Bis(cyclopentadienyl)ruthenium adsorbed on a full inhibitor layer of pyridine (bound by pyridine → C5H4N* + ½ H2; 4.5 per nm²) on bare TiN(100) (1.78 nm² cell, gas at 10 Pa) was studied in transition-state theory on optB88-vdW//r2SCAN+rVV10 (remark: not checked against measurements; with estimated vibrations), where its log10 of the equilibrium fractional coverage by the intact molecule at 250 °C, ignoring reactions equals -6.1.

Within transition-state theory on optB88-vdW//r2SCAN+rVV10, tetrakis(dimethylamido)zirconium adsorbed on a full inhibitor layer of aniline (bound by aniline → C6H6N* + ½ H2; 2.0 per nm²), less one molecule per cell, on bare W(110) (1.48 nm² cell, gas at 10 Pa) (remark: not checked against measurements; with estimated vibrations) is found to have a log10 of the equilibrium fractional coverage by the intact molecule at 250 °C, ignoring reactions of 0.0.

Within transition-state theory on HSE06-D3(BJ)//r2SCAN+rVV10, bis(ethylcyclopentadienyl)ruthenium adsorbed on a full inhibitor layer of aniline (bound by aniline + OH* → C6H6N* + H2O; 4.5 per nm²), less one molecule per cell, on amorphous Al2O3 with 7.2 OH per nm² (1.11 nm² cell, gas at 10 Pa) (remark: not checked against measurements; crowded by its periodic images; one patch of a glass that a learned potential made; the slab has a lower form; with estimated vibrations) is found to have a log10 of the equilibrium fractional coverage by the intact molecule at 250 °C, ignoring reactions of -7.5.

Within transition-state theory on r2SCAN+rVV10, isopropanol adsorbed on methylated amorphous SiO2 (a model of SiOCH), with 2.8 Si-CH3 and 1.4 OH per nm² (1.45 nm² cell, gas at 10 Pa) (remark: not checked against measurements; one patch of a glass that a learned potential made; the slab may have a lower form) is found to have a log10 of the equilibrium fractional coverage by the intact molecule at 250 °C, ignoring reactions of -5.5.

(ethylcyclopentadienyl)(pyrrolyl)ruthenium adsorbed on a full inhibitor layer of acetic acid (bound by AcOH → C2H3O2* + ½ H2; 7.6 per nm²), less one molecule per cell, on clean (0001) facet of Ru (1.57 nm² cell, gas at 10 Pa) was studied in transition-state theory on rev-vdW-DF2//r2SCAN+rVV10 (remark: not checked against measurements; with estimated vibrations), where its log10 of the equilibrium fractional coverage by the intact molecule at 250 °C, ignoring reactions equals -9.9.

MoO2Cl2 adsorbed on a full inhibitor layer of C6H6 (bound by C6H6 → C6H5* + ½ H2; 2.6 per nm²), less one molecule per cell, on clean (110) facet of Mo (1.54 nm² cell, gas at 10 Pa) was studied in transition-state theory on optB88-vdW//r2SCAN+rVV10 (remark: not checked against measurements; with estimated vibrations), where its log10 of the equilibrium fractional coverage by the intact molecule at 400 °C, ignoring reactions equals 0.0.

Within transition-state theory on HSE06-D3(BJ)//r2SCAN+rVV10, bis(cyclopentadienyl)dimethylhafnium adsorbed on a full inhibitor layer of aniline (bound by aniline + OH* → C6H6N* + H2O; 4.2 per nm²), less one molecule per cell, on amorphous HfO2 with 6.7 OH per nm² (1.19 nm² cell, gas at 10 Pa) (remark: not checked against measurements; one patch of a glass that a learned potential made; with estimated vibrations) is found to have a log10 of the equilibrium fractional coverage by the intact molecule at 250 °C, ignoring reactions of -6.6.

Within transition-state theory on r2SCAN+rVV10, H2 adsorbed on a full inhibitor layer of (dimethylamino)trimethylsilane (bound by SiMe3(NMe2) + H* → SiC3H9* + C2H7N; 3.9 per nm²) on a-Ta2O5 slab with 4.7 surface OH per nm² (1.27 nm² cell, gas at 10 Pa) (remark: this method missed its lab check on layers' densities and losses; one patch of a glass that a learned potential made; the slab has a lower form) is found to have a log10 of the equilibrium fractional coverage by the intact molecule at 250 °C, ignoring reactions of -7.2.